Simulation summary

According to LDA, BaSBr (space group C2/m) (remark: doubtful) has a hole mass (harmonic mean over directions) of 0.983 m_e.